First-principles data

VTe2H (R3m), 2D form, 2-layer slab
functional: LDA
mean electron mass: 0.62 m_e

Na2TiTeO6 (R-3)
functional: r2SCAN+D3(BJ)-ATM
mean electron mass: 0.61 m_e

SnZnS2 (Cm), sheet, 3 layers
functional: rVV10
mean electron mass: 0.35 m_e

CsHSe (R3m)
functional: LDA
remark: doubtful: it relaxed to a cell whose proportions differ from the given one's by over 8%
mean electron mass: 0.28 m_e

GeO (Imm2), sheet, 1 layer
functional: HSE06
mean electron mass: 0.58 m_e

K2TlBr3 (Immm)
functional: mTASK
mean electron mass: 0.56 m_e

HfSn2GeO8 (Immm)
functional: r2SCAN
mean electron mass: 0.29 m_e

BaHAt (P4/nmm)
functional: HSE06
mean electron mass: 0.48 m_e

CsNaTlBi (R3m)
functional: HSE06
mean electron mass: 0.27 m_e

SnSiGe2Se8 (C2)
functional: PBEsol
mean electron mass: 0.27 m_e

Sr4NbSb3O14 (Cm)
functional: PBEsol
mean electron mass: 0.44 m_e

Ba2Sc2CuAgSe6 (Pm)
functional: r2SCAN
mean electron mass: 0.53 m_e

Zn4SSe2Te (Amm2)
functional: PBEsol
mean electron mass: 0.10 m_e

ZnSnPSb (Cc)
functional: HSE06
mean electron mass: 0.06 m_e

Cd2In2O5 (R3m)
functional: r2SCAN
mean electron mass: 0.14 m_e

BaSrPBr (R3m)
functional: LDA
mean electron mass: 0.48 m_e

BeCuGaSe3 (Cm)
functional: r2SCAN
mean electron mass: 0.16 m_e

MgCu2SiSe3Te (Cm)
functional: PBEsol+U
mean electron mass: 0.14 m_e

Li4TeSeO8 (P2221)
functional: LDA
mean electron mass: 0.75 m_e

MgCd3Zn2Te4S2 (Cm)
functional: r2SCAN
mean electron mass: 0.14 m_e

ordered Sn0.2Ge0.4Si0.4 (C2/m)
functional: r2SCAN
mean electron mass: 0.12 m_e

Mg2Hf3TiO10 (Cm)
functional: r2SCAN
remark: doubtful
mean electron mass: 5.73 m_e

Sn2SiSeS3 (Cm)
functional: TASK
mean electron mass: 0.63 m_e

K2HgSeTe (P21/m)
functional: HISS+SOC
mean electron mass: 0.23 m_e